Simulation summary

1. triclinic GaAlSiO5 (space group P-1): r2SCAN net magnetic moment μ 0.00 Bohr magnetons per atom
2. cubic LaIn3 (space group Pm-3m): r2SCAN net magnetic moment μ 0.00 Bohr magnetons per atom
3. orthorhombic neodymium dioxymonocarbonate (space group Cmcm): r2SCAN (remark: 4f moments left out) net magnetic moment μ 0.00 Bohr magnetons per atom
4. orthorhombic GaTeI (space group Pmn2_1): rev-vdW-DF2 net magnetic moment μ 0.00 Bohr magnetons per atom
5. orthorhombic CsTl2I3 (space group Immm): r2SCAN+rVV10 net magnetic moment μ 0.00 Bohr magnetons per atom
6. monoclinic NaSrPO4 (space group C2/m): r2SCAN+rVV10 net magnetic moment μ 0.00 Bohr magnetons per atom
7. trigonal ReRh2Ir2 (space group P3m1): r2SCAN net magnetic moment μ 0.00 Bohr magnetons per atom
8. rhombohedral Ba3AgTaO6 (space group R-3c): r2SCAN net magnetic moment μ 0.00 Bohr magnetons per atom
9. cubic LiMg3 (space group Fm-3m): r2SCAN net magnetic moment μ 0.00 Bohr magnetons per atom
10. orthorhombic YPd2Ga (space group Pnma): r2SCAN net magnetic moment μ 0.00 Bohr magnetons per atom
11. trigonal Cu2Zn8S9 (space group P3m1): r2SCAN net magnetic moment μ 0.00 Bohr magnetons per atom
12. triclinic Cs2Li2SiO4 (space group P-1): r2SCAN net magnetic moment μ 0.00 Bohr magnetons per atom
13. rhombohedral potassium tin tribromide (space group R-3): r2SCAN+rVV10 net magnetic moment μ 0.00 Bohr magnetons per atom
14. Y2Mg2Nb3B12 (space group R-3m): r2SCAN net magnetic moment μ 0.00 Bohr magnetons per atom
15. tetragonal LaAl3Ge (space group I4mm): PBE net magnetic moment μ 0.00 Bohr magnetons per atom
16. trigonal Th2Sb2N (space group P-3m1): r2SCAN net magnetic moment μ 0.00 Bohr magnetons per atom
17. trigonal Hf2N2S (space group P-3m1): r2SCAN+rVV10 net magnetic moment μ 0.00 Bohr magnetons per atom
18. rhombohedral SrCu2Ga (space group R-3m): PBE net magnetic moment μ 0.00 Bohr magnetons per atom
19. tetragonal CaCu2S2 (space group P4_2/m): r2SCAN net magnetic moment μ 0.00 Bohr magnetons per atom
20. trigonal NaBaAl4O6N (space group P31c): r2SCAN net magnetic moment μ 0.00 Bohr magnetons per atom
21. cubic Lu4Pd3 (space group I-43d): r2SCAN net magnetic moment μ 0.00 Bohr magnetons per atom
22. orthorhombic Cd4Te3Se (space group Pmm2): r2SCAN+rVV10 net magnetic moment μ 0.00 Bohr magnetons per atom
23. orthorhombic LaY2Al4 (space group Immm): r2SCAN net magnetic moment μ 0.07 Bohr magnetons per atom
24. orthorhombic Ac2RuGa (space group Amm2): r2SCAN+rVV10 net magnetic moment μ 0.00 Bohr magnetons per atom